Calculated properties

crystal	space group	functional	result
VCrFe₆	Pm-3, no. 200	r2SCAN meta-GGA	cell volume per atom 12 Å³/atom
LaGaSe₂	P2₁/m, no. 11	HSE06 hybrid DFT	computed minimum direct band gap 1.27 eV; computed band gap including spin-orbit coupling 0.39 eV
C18H6Ca3O12	R-3	r²SCAN+rVV10	electron effective mass 9.30 m_0
Ca₂Pd₄Ga₃Al	P-4m2, no. 115	r2SCAN meta-GGA	hyperbolic window width 0.00 eV; mean ε2 over 800–2500 nm (interband only, no Drude term) 45
Ba₃Ga₂Ge₄	C2/m, no. 12	r2SCAN meta-GGA	Re ε_r at 633 nm wavelength 9.7; imaginary part of the relative permittivity at 633 nm 12
YTiSbO6	P-31c	r2SCAN meta-GGA	ab-plane effective electron mass 1.2 m_0; m_e* along c 48 m_0
Rb3AcU2Te6	C2/m	r²SCAN+rVV10	effective density of states for holes at room temperature 8.3e+20 per cm³; energy offset ΔE to the next same-spin valence band 0.00 eV; absolute energy difference between the majority- and minority-spin VBMs 1.51 eV
Ti₂PdAuAl₂	P-6m2, no. 187	r2SCAN meta-GGA	average titanium spin moment with its induced spin polarisation included 0.93 μB